Calculated properties

Within vdW-DF2, ethylene glycol adsorbed on bare Cu(111) (coverage 1.14 per nm², intact) is found to have a closest bonding distance of adsorbate O to surface Cu of 2.37 Å.